Q: What does transition-state theory on RPBE with r2SCAN+rVV10's prefactor give for a single Mn adatom at an A step (with a square microfacet) of Ag(111) (remark: the same calculation in r2SCAN+rVV10 missed its lab check on barriers; the adatom is metastable, as it's lower once it enters or rearranges the surface)?
A: The hopping rate per path for step descent at 25 °C is 4.4e+06 s⁻¹, the hopping rate per path for step descent at 100 °C is 6e+07 s⁻¹, the hopping rate per path for step descent at 250 °C is 1.2e+09 s⁻¹ and the hopping rate per path for step descent at 400 °C is 6.1e+09 s⁻¹.

Q: What does transition-state theory on RPBE with PBEsol's prefactor give for an isolated Au adatom at the B-type step (triangular microfacet) on Rh(111) (remark: the same calculation in r2SCAN+rVV10 missed its lab check on barriers)?
A: The hopping rate per path for step descent at 25 °C is 6.7e+06 s⁻¹, the hopping rate per path for step descent at 100 °C is 7.6e+07 s⁻¹, the hopping rate per path for step descent at 250 °C is 1.2e+09 s⁻¹ and the hopping rate per path for step descent at 400 °C is 5.7e+09 s⁻¹.

Task: estimate the transition-state theory on PBEsol with r2SCAN+rVV10's prefactor result for a single Cr adatom at a close-packed step of Pt(100) (remark: the same calculation in r2SCAN+rVV10 missed its lab check on barriers).
Answer: hopping rate per path for step descent at 25 °C 7.1e-08 s⁻¹, hopping rate per path for step descent at 100 °C 0.00068 s⁻¹, hopping rate per path for step descent at 250 °C 23 s⁻¹ and hopping rate per path for step descent at 400 °C 7600 s⁻¹

Q: What does transition-state theory on PBEsol give for a single Al adatom at a close-packed step of V(110) (remark: the same calculation in r2SCAN+rVV10 missed its lab check on barriers)?
A: The hopping rate per path for step descent at 25 °C is 3.6e-05 s⁻¹, the hopping rate per path for step descent at 100 °C is 0.11 s⁻¹, the hopping rate per path for step descent at 250 °C is 950 s⁻¹ and the hopping rate per path for step descent at 400 °C is 150000 s⁻¹.

Q: What does transition-state theory on r2SCAN+rVV10 give for an isolated Nb adatom at the B-type step (triangular microfacet) on Cu(111) (remark: this method missed its lab check on barriers; the adatom is metastable, as it's lower once it enters or rearranges the surface; functionals disagree on its spin)?
A: The hopping rate per path for step descent at 25 °C is 0.017 s⁻¹, the hopping rate per path for step descent at 100 °C is 11 s⁻¹, the hopping rate per path for step descent at 250 °C is 19000 s⁻¹ and the hopping rate per path for step descent at 400 °C is 1.1e+06 s⁻¹.

Task: estimate the transition-state theory on RPBE with r2SCAN+rVV10's prefactor result for a single aluminum adatom at an A-type step, with its square microfacet, on Ir(111) (remark: the same calculation in r2SCAN+rVV10 missed its lab check on barriers).
Answer: hopping rate per path for step descent at 25 °C 5.2e+09 s⁻¹, hopping rate per path for step descent at 100 °C 2e+10 s⁻¹, hopping rate per path for step descent at 250 °C 9.6e+10 s⁻¹ and hopping rate per path for step descent at 400 °C 2.3e+11 s⁻¹

Q: What does transition-state theory on RPBE with r2SCAN+rVV10's prefactor give for a single tin adatom at an A-type step, with its square microfacet, on Re(0001) (remark: the same calculation in r2SCAN+rVV10 missed its lab check on barriers)?
A: The hopping rate per path for step descent at 25 °C is 4e+09 s⁻¹, the hopping rate per path for step descent at 100 °C is 1.3e+10 s⁻¹ and the hopping rate per path for step descent at 250 °C is 5.2e+10 s⁻¹.

Q: What does transition-state theory on r2SCAN+rVV10 give for a single tungsten adatom at an A-type step, with its square microfacet, on Os(0001) (remark: this method missed its lab check on barriers)?
A: The hopping rate per path for step descent at 25 °C is 5.2e-10 s⁻¹, the hopping rate per path for step descent at 100 °C is 1.3e-05 s⁻¹, the hopping rate per path for step descent at 250 °C is 1.3 s⁻¹ and the hopping rate per path for step descent at 400 °C is 740 s⁻¹.